First-principles data

| compound | space group | system | functional | calculated bandgap energy [eV] |
|---|---|---|---|---|
| K2CaPbO4 | P2/m | - | HLE17 | 1.81 |
| PtTiNb2S8 | P3m1 | -1.2% (0001) biaxial strain | HSE06+D3(BJ) | 0.00 |